First-principles data

Lu3Si5 on Si(001) was studied in r2SCAN with HSE06 band edges, where its barrier height Φ$_{Bn}$ equals 0.0483 eV and its barrier height Φ$_{Bp}$ equals 1.07 eV.
the CoSi$_{2}$/InGaP$_{2}$(001) metal-semiconductor junction was studied in r2SCAN with HSE06 band edges (remark: this method failed a lab check: a barrier's change between two contacts on one III–V crystal; this method failed a lab check: a barrier's change between two nitrides or other such compounds on Si or Ge), where its barrier height Φ$_{Bn}$ equals 0.949 eV and its barrier height Φ$_{Bp}$ equals 0.784 eV.
Within r2SCAN with HSE06 band edges, the Al/CdTe(110) metal-semiconductor junction (remark: this method failed a lab check: a barrier's change between two contacts on one III–V crystal; this method failed a lab check: a barrier's change between two nitrides or other such compounds on Si or Ge) is found to have a barrier height Φ$_{Bn}$ of 0.201 eV and a barrier height Φ$_{Bp}$ of 1.04 eV. When Al on CdTe is measured, the Schottky barrier for electrons is 0.76 eV (298 K, vacuum-cleaved surface, photoresponse) and the Schottky barrier for holes is 0.68 eV (interface Fermi level relative to valence band maximum).
Within r2SCAN+rVV10 with HSE06 band edges, hexagonal NdGa$_{2}$(0001)/trigonal Ge$_{2}$As$_{2}$Te$_{5}$(0001) (remark: this method failed a lab check: a barrier's change between two metals on one substrate; 4f levels left out) is found to have a barrier height Φ$_{Bn}$ of -0.167 eV and a barrier height Φ$_{Bp}$ of 0.618 eV.